AuNi<sub>3</sub>In (C2/m) by SevenNet-0 (machine-learned potential) => shear modulus (Hill average) 22.95 GPa, Young's modulus (Hill average) 65.39 GPa, highest zone-centre vibration of the computed cell 278.3 cm⁻¹, Poisson's ratio (Hill average) 0.424, longitudinal speed of sound in a polycrystal 3.917 km/s, transverse speed of sound in a polycrystal 1.419 km/s